{"formula": "amorphous In-Zn-O with In:Zn = 1:2", "case": "O atom (bonded to 3 Zn; 3.15 Å from the defect) at interstitial H (charge -1; as H on metal; nearest metals Zn at 1.8 Å, In at 2.0 Å, In at 2.1 Å, Zn at 2.9 Å and Zn at 2.9 Å)", "xc": "r2SCAN", "remark": "such values missed their lab check; a learned potential made the glass; usually not the lowest form at this charge; includes a lasting rearrangement of the glass", "quadrupole coupling C_Q of ¹⁷O [MHz]": 3.94, "field-gradient asymmetry η": 0.34}
{"formula": "In2O3 with an amorphous structure", "case": "O atom (bonded to 3 In; to 4 In without the defect; 3.06 Å from the defect) at an O vacancy holding one H (charge +1; as H on metal; the missing O was bonded to 4 In; nearest metals In at 2.0 Å, In at 2.3 Å, In at 2.4 Å, In at 2.8 Å and In at 4.0 Å)", "xc": "LAK on r2SCAN geometries", "remark": "such values missed their lab check; a learned potential made the glass", "quadrupole coupling C_Q of ¹⁷O [MHz]": 4.65}
{"formula": "amorphous phase of In-Ga-Zn-O with 4:1:1 cation stoichiometry", "case": "O atom (bonded to 3 In; 3.65 Å from the defect) at an O vacancy (charge +2; the missing O was bonded to 4 In; nearest metals In at 2.0 Å, In at 2.6 Å, In at 2.6 Å, In at 2.7 Å and In at 3.6 Å)", "xc": "HSE06 on r2SCAN geometries", "remark": "such values missed their lab check; a learned potential made the glass; includes a lasting rearrangement of the glass", "quadrupole coupling C_Q of ¹⁷O [MHz]": 4.46}
{"formula": "amorphous In-Ga-O with In:Ga = 2:1", "case": "O atom (bonded to 1 In and 2 Ga at 1.80 to 2.16 Å), pristine structure from quench run 5", "xc": "r2SCAN", "remark": "such values missed their lab check; a learned potential made the glass", "quadrupole coupling C_Q of ¹⁷O [MHz]": 5.27, "field-gradient asymmetry η": 0.59}
{"formula": "amorphous In-Zn-O with In:Zn = 1:5", "case": "O atom (bonded to 1 In and 3 Zn at 1.94 to 2.33 Å), pristine structure from quench run 6", "xc": "r2SCAN", "remark": "such values missed their lab check; a learned potential made the glass", "quadrupole coupling C_Q of ¹⁷O [MHz]": -2.41, "field-gradient asymmetry η": 0.69}
{"formula": "amorphous In-Zn-O with In:Zn = 1:3", "case": "O atom (bonded to 1 In and 3 Zn at 1.95 to 2.08 Å) (the higher in coupling of 2 such), pristine structure from quench run 5", "xc": "r2SCAN", "remark": "such values missed their lab check; a learned potential made the glass", "quadrupole coupling C_Q of ¹⁷O [MHz]": 2.13, "field-gradient asymmetry η": 0.60}
{"formula": "amorphous In-Ga-O with In:Ga = 1:2", "case": "O atom (bonded to 2 In and 1 Ga; 2.39 Å from the defect) at interstitial H (charge -1; as H on metal; nearest metals Ga at 1.8 Å, In at 2.0 Å, In at 2.7 Å, Ga at 3.2 Å and In at 3.4 Å)", "xc": "HSE06 on r2SCAN geometries", "remark": "such values missed their lab check; a learned potential made the glass; usually not the lowest form at this charge", "quadrupole coupling C_Q of ¹⁷O [MHz]": 4.42}
{"formula": "amorphous Ga-Zn-O with Ga:Zn = 5:1", "case": "O atom (bonded to 3 Ga; 3.74 Å from the defect) at an O vacancy with two H 2.7 and 4.2 Å away (charge +2; as one H on metal and a hydroxyl; the missing O was bonded to 3 Ga; the metals nearest to the vacant site are Ga at 2.0 Å, Ga at 2.1 Å, Ga at 2.4 Å, Ga at 2.8 Å and Ga at 3.4 Å)", "xc": "HSE06 on r2SCAN geometries", "remark": "such values missed their lab check; a learned potential made the glass", "quadrupole coupling C_Q of ¹⁷O [MHz]": 6.63}
{"formula": "amorphous phase of In-Ga-Zn-O with 1:3:6 cation stoichiometry", "case": "O atom (bonded to 1 Ga and 2 Zn; 2.90 Å from the defect) at an O vacancy (charge 0; the missing O was bonded to 1 Ga and 3 Zn; nearest metals Zn at 1.4 Å, Ga at 1.6 Å, Zn at 2.4 Å, Zn at 2.6 Å and Zn at 3.3 Å)", "xc": "r2SCAN", "remark": "such values missed their lab check; a learned potential made the glass; includes a lasting rearrangement of the glass", "quadrupole coupling C_Q of ¹⁷O [MHz]": 5.65, "field-gradient asymmetry η": 0.61}
{"formula": "amorphous In-Ga-Zn oxide (In:Ga:Zn = 1:4:1)", "case": "O atom (bonded to 1 In and 2 Ga at 1.84 to 2.11 Å), defect-free, quenched sample 3", "xc": "HSE06 on r2SCAN geometries", "remark": "such values missed their lab check; a learned potential made the glass", "quadrupole coupling C_Q of ¹⁷O [MHz]": 6.08}
{"formula": "amorphous In-Ga-Zn oxide (In:Ga:Zn = 1:1:2)", "case": "O atom (bonded to 2 In and 2 Zn; 2.50 Å from the defect) at an O vacancy holding one H (charge -1; as H on metal; the missing O was bonded to 2 In and 2 Zn; nearest metals Zn at 1.7 Å, Zn at 2.0 Å, In at 2.1 Å, In at 2.1 Å and In at 3.1 Å)", "xc": "HSE06 on r2SCAN geometries", "remark": "such values missed their lab check; a learned potential made the glass; it may ionize in a larger cell; metals trap two of the electrons, and in HSE06 such forms are almost never as stable as charge +1", "quadrupole coupling C_Q of ¹⁷O [MHz]": -1.97}
{"formula": "amorphous phase of In-Ga-Zn-O with 5:1:3 cation stoichiometry", "case": "O atom (bonded to 2 In and 2 Zn; 3.58 Å from the defect) at interstitial H (charge -1; as a hydroxyl; nearest metals In at 2.5 Å, In at 2.5 Å, Zn at 2.5 Å, In at 2.6 Å and In at 2.7 Å)", "xc": "r2SCAN", "remark": "such values missed their lab check; a learned potential made the glass; it may ionize in a larger cell; metals trap two of the electrons, and in HSE06 such forms are almost never as stable as charge +1; includes a lasting rearrangement of the glass", "quadrupole coupling C_Q of ¹⁷O [MHz]": 2.95, "field-gradient asymmetry η": 0.29}
{"formula": "amorphous In-Ga-O with In:Ga = 3:1", "case": "O atom (bonded to 3 In and 1 Ga; 3.00 Å from the defect) at an O vacancy (charge +2; the missing O was bonded to 2 In and 1 Ga; nearest metals Ga at 2.0 Å, In at 2.5 Å, In at 3.0 Å, In at 3.2 Å and Ga at 3.4 Å)", "xc": "HSE06 on r2SCAN geometries", "remark": "such values missed their lab check; a learned potential made the glass; includes a lasting rearrangement of the glass", "quadrupole coupling C_Q of ¹⁷O [MHz]": 2.57}
{"formula": "amorphous In-Zn-O with In:Zn = 2:1", "case": "O atom (bonded to 3 In; 3.27 Å from the defect) at interstitial H (charge -1; as a hydroxyl; nearest metals Zn at 2.4 Å, In at 2.5 Å, Zn at 2.6 Å, In at 2.8 Å and In at 3.1 Å)", "xc": "LAK on r2SCAN geometries", "remark": "such values missed their lab check; a learned potential made the glass; metals trap two of the electrons, and in HSE06 such forms are almost never as stable as charge +1; includes a lasting rearrangement of the glass", "quadrupole coupling C_Q of ¹⁷O [MHz]": 4.00}
{"formula": "amorphous phase of In-Ga-Zn-O with 1:2:1 cation stoichiometry", "case": "O atom (bonded to 2 In and 1 Ga at 1.84 to 2.13 Å), pristine structure from quench run 6", "xc": "HSE06 on r2SCAN geometries", "remark": "such values missed their lab check; a learned potential made the glass", "quadrupole coupling C_Q of ¹⁷O [MHz]": 6.14}
{"formula": "amorphous phase of In-Ga-Zn-O with 3:2:1 cation stoichiometry", "case": "O atom (bonded to 2 In and 1 Ga at 1.85 to 2.17 Å), pristine structure from quench run 6", "xc": "r2SCAN", "remark": "such values missed their lab check; a learned potential made the glass", "quadrupole coupling C_Q of ¹⁷O [MHz]": 5.03, "field-gradient asymmetry η": 0.55}
{"formula": "amorphous In-Ga oxide (In:Ga = 1:5)", "case": "O atom (bonded to 2 In and 1 Ga; 2.59 Å from the defect) at an O vacancy (charge +2; the missing O was bonded to 1 In and 2 Ga; nearest metals Ga at 2.1 Å, Ga at 2.3 Å, In at 2.4 Å, Ga at 3.1 Å and Ga at 3.2 Å)", "xc": "r2SCAN", "remark": "such values missed their lab check; a learned potential made the glass; includes a lasting rearrangement of the glass", "quadrupole coupling C_Q of ¹⁷O [MHz]": 4.69, "field-gradient asymmetry η": 0.62}
{"formula": "a-InGaZnO4 (cooling rate 3 K/ps)", "case": "O atom (bonded to 2 In and 1 Zn at 1.96 to 2.16 Å), pristine structure from quench run 6", "xc": "r2SCAN", "remark": "such values missed their lab check; a learned potential made the glass", "quadrupole coupling C_Q of ¹⁷O [MHz]": 5.20, "field-gradient asymmetry η": 0.27}
{"formula": "amorphous In-Ga-Zn oxide (In:Ga:Zn = 2:1:3)", "case": "O atom (bonded to 1 In and 3 Zn; 3.71 Å from the defect) at interstitial H (charge -1; as H on metal; nearest metals Zn at 1.9 Å, In at 1.9 Å, Zn at 2.1 Å, Zn at 2.2 Å and In at 3.4 Å)", "xc": "LAK on r2SCAN geometries", "remark": "such values missed their lab check; a learned potential made the glass; usually not the lowest form at this charge; includes a lasting rearrangement of the glass; the sign means little, as η is near 1", "quadrupole coupling C_Q of ¹⁷O [MHz]": 1.63}
{"formula": "amorphous In-Ga-Zn oxide (In:Ga:Zn = 2:1:2)", "case": "O atom (bonded to 1 In and 2 Ga at 1.83 to 2.18 Å), defect-free, quenched sample 5", "xc": "HSE06 on r2SCAN geometries", "remark": "such values missed their lab check; a learned potential made the glass", "quadrupole coupling C_Q of ¹⁷O [MHz]": 5.26}
{"formula": "amorphous In-Ga-Zn oxide (In:Ga:Zn = 5:1:6)", "case": "O atom (bonded to 4 Zn; 3.33 Å from the defect) at an O vacancy (charge +2; the missing O was bonded to 1 In and 3 Zn; nearest metals Zn at 2.2 Å, In at 2.3 Å, Zn at 2.3 Å, Zn at 2.9 Å and Zn at 3.7 Å)", "xc": "r2SCAN", "remark": "such values missed their lab check; a learned potential made the glass; includes a lasting rearrangement of the glass; the sign means little, as η is near 1", "quadrupole coupling C_Q of ¹⁷O [MHz]": 1.58, "field-gradient asymmetry η": 0.97}
{"formula": "amorphous Ga-Zn-O with Ga:Zn = 2:1", "case": "O atom (bonded to 3 Ga and 1 Zn; 3.63 Å from the defect) at interstitial H (charge +1; as a hydroxyl; nearest metals Ga at 2.4 Å, Zn at 2.5 Å, Ga at 2.5 Å, Ga at 2.6 Å and Zn at 3.3 Å)", "xc": "r2SCAN", "remark": "such values missed their lab check; a learned potential made the glass", "quadrupole coupling C_Q of ¹⁷O [MHz]": -2.72, "field-gradient asymmetry η": 0.80}
{"formula": "amorphous In-Zn oxide (In:Zn = 5:1)", "case": "O atom (bonded to 4 In at 2.10 to 2.26 Å), defect-free, quenched sample 4", "xc": "r2SCAN", "remark": "such values missed their lab check; a learned potential made the glass", "quadrupole coupling C_Q of ¹⁷O [MHz]": 1.38, "field-gradient asymmetry η": 0.18}
{"formula": "amorphous phase of In-Ga-Zn-O with 1:1:4 cation stoichiometry", "case": "O atom (bonded to 2 In and 1 Ga; 3.29 Å from the defect) at an O vacancy holding one H (charge -1; as H on metal; the missing O was bonded to 1 In and 3 Zn; nearest metals Zn at 1.7 Å, Zn at 1.9 Å, Zn at 2.0 Å, In at 2.4 Å and Zn at 3.6 Å)", "xc": "r2SCAN", "remark": "such values missed their lab check; a learned potential made the glass; it may ionize in a larger cell; metals trap two of the electrons, and in HSE06 such forms are almost never as stable as charge +1; includes a lasting rearrangement of the glass", "quadrupole coupling C_Q of ¹⁷O [MHz]": 3.85, "field-gradient asymmetry η": 0.87}
{"formula": "Ga2O3 with an amorphous structure", "case": "O atom (bonded to 3 Ga; to 4 Ga without the defect; 2.36 Å from the defect) at an O vacancy (charge 0; the missing O was bonded to 3 Ga; nearest metals Ga at 1.6 Å, Ga at 1.7 Å, Ga at 1.8 Å, Ga at 3.2 Å and Ga at 3.4 Å)", "xc": "r2SCAN", "remark": "such values missed their lab check; a learned potential made the glass", "quadrupole coupling C_Q of ¹⁷O [MHz]": 2.98, "field-gradient asymmetry η": 0.50}
{"formula": "amorphous phase of In-Ga-Zn-O with 3:1:1 cation stoichiometry", "case": "O atom (bonded to 4 In; to 3 In without the defect; 2.93 Å from the defect) at an O vacancy (charge +2; the missing O was bonded to 2 In and 2 Zn; nearest metals In at 2.0 Å, In at 2.2 Å, Zn at 2.6 Å, Zn at 2.9 Å and Zn at 3.1 Å)", "xc": "r2SCAN", "remark": "such values missed their lab check; a learned potential made the glass; includes a lasting rearrangement of the glass", "quadrupole coupling C_Q of ¹⁷O [MHz]": 3.75, "field-gradient asymmetry η": 0.58}
{"formula": "amorphous Ga-Zn-O with Ga:Zn = 1:1", "case": "O atom (bonded to 3 Ga; 3.54 Å from the defect) at an O vacancy (charge +2; the missing O was bonded to 2 Ga and 1 Zn; nearest metals Ga at 1.8 Å, Zn at 2.5 Å, Ga at 2.6 Å, Ga at 2.7 Å and Ga at 3.4 Å)", "xc": "LAK on r2SCAN geometries", "remark": "such values missed their lab check; a learned potential made the glass; includes a lasting rearrangement of the glass", "quadrupole coupling C_Q of ¹⁷O [MHz]": 4.77}
{"formula": "amorphous phase of In-Ga-Zn-O with 3:1:2 cation stoichiometry", "case": "O atom (bonded to 3 In and 1 Zn; 2.71 Å from the defect) at an O vacancy with one H 2.1 Å away (charge -1; as H on metal; the missing O was bonded to 3 In; the metals nearest to the vacant site are In at 1.8 Å, In at 2.1 Å, In at 2.5 Å, In at 3.7 Å and In at 3.7 Å)", "xc": "r2SCAN", "remark": "such values missed their lab check; a learned potential made the glass; the structure isn't a minimum in HSE06; it may ionize in a larger cell; metals trap two of the electrons, and in HSE06 such forms are almost never as stable as charge +1", "quadrupole coupling C_Q of ¹⁷O [MHz]": 1.27, "field-gradient asymmetry η": 0.18}
{"formula": "amorphous phase of In-Ga-Zn-O with 1:3:2 cation stoichiometry", "case": "O atom (bonded to 2 Ga and 2 Zn; 3.22 Å from the defect) at an O vacancy holding one H (charge -1; as H on metal; the missing O was bonded to 2 Ga and 1 Zn; nearest metals Ga at 1.5 Å, Ga at 1.6 Å, Zn at 2.0 Å, Ga at 3.5 Å and Zn at 3.5 Å)", "xc": "HSE06 on r2SCAN geometries", "remark": "such values missed their lab check; a learned potential made the glass; metals trap two of the electrons, and in HSE06 such forms are almost never as stable as charge +1", "quadrupole coupling C_Q of ¹⁷O [MHz]": 2.40}
{"formula": "amorphous In-Ga-O with In:Ga = 1:1", "case": "O atom (bonded to 2 In and 1 Ga; 3.53 Å from the defect) at interstitial H (charge -1; as H on metal; nearest metals In at 1.8 Å, In at 2.0 Å, Ga at 3.1 Å, Ga at 3.5 Å and Ga at 3.7 Å)", "xc": "HSE06 on r2SCAN geometries", "remark": "such values missed their lab check; a learned potential made the glass; usually not the lowest form at this charge", "quadrupole coupling C_Q of ¹⁷O [MHz]": 6.45}
{"formula": "amorphous Ga-Zn-O with Ga:Zn = 1:2", "case": "O atom (neighbours Ga at 1.88 Å (which has 4 O), Ga at 1.88 Å (4 O), Zn at 2.04 Å (3 O); 3.13 Å from the defect) at an O vacancy with one H 2.4 Å away (charge -1; as H on metal; the missing O was bonded to 1 Ga and 3 Zn; the metals nearest to the vacant site are Zn at 1.6 Å, Ga at 1.8 Å, Zn at 2.0 Å, Zn at 2.5 Å and Zn at 3.5 Å)", "xc": "r2SCAN", "remark": "such values missed their lab check; a learned potential made the glass; metals trap two of the electrons, and in HSE06 such forms are almost never as stable as charge +1", "quadrupole coupling C_Q of ¹⁷O [MHz]": 4.59, "field-gradient asymmetry η": 0.60}